Simulation summary

Q: What does SevenNet-l3i5 (machine-learned potential) give for a substitutional K impurity in Rb (rubidium) (Im-3m) (1 in every 32 substituted)?
A: The energy of substitution is 0.0 eV.

Task: estimate the SevenNet-0+D3(BJ) (machine-learned potential) result for O replacing N (next to 3 Al and 1 Ga) in ordered Ga0.5Al0.5N (P3m1) (1 in every 18 substituted).
Answer: energy of substitution -1.7 eV

Q: What does PBE give for a substitutional Au impurity (site 1 of 2) in 9R lithium (1 in every 48 substituted) (remark: doubtful: it includes the strain energy of another functional's geometry)?
A: The energy of substitution is -1.5 eV.

Task: estimate the PET-OMAD-S (machine-learned potential) result for La replacing Ba in BaPtSi3 (I4mm) (1 in every 5 substituted).
Answer: energy of substitution -1.1 eV

Q: What does r²SCAN+rVV10 give for Br replacing I (3-fold site) in YPd3N2I2 (Cc) (1 in every 8 substituted) (remark: doubtful: it includes the strain energy of another functional's geometry)?
A: The energy of substitution is -0.3 eV.

Q: What does PBE give for Ce replacing Si (site 2 of 2) in ordered Ge0.5Si2.5N4 (I-4) (1 in every 10 substituted)?
A: The energy of substitution is 0.3 eV.

Q: What does SevenNet-l3i5 (machine-learned potential) give for Ta replacing Ti in cubic strontium titanate (Pm-3m) (1 in every 7 substituted)?
A: The energy of substitution is 0.4 eV.

Task: estimate the r2SCAN result for C replacing Ge (site 2 of 3) in ordered Ge0.375Si0.625 (Pm) (1 in every 12 substituted) (remark: doubtful).
Answer: energy of substitution 1.6 eV